Simulation summary

Fe2BiLaO6 (space group R32) was studied in AM05+U (remark: doubtful: the cell and its end members may not have kept one structure), where its mixing enthalpy with respect to R-3c LaFeO3 and R-3c BiFeO3 equals -1.541 meV atom⁻¹.